Computed values

InSn (P6₃/mmc, No. 194) by PBE => mean density of states in a window of roughly ±0.2 eV centred on E_F 0.494 states/eV per atom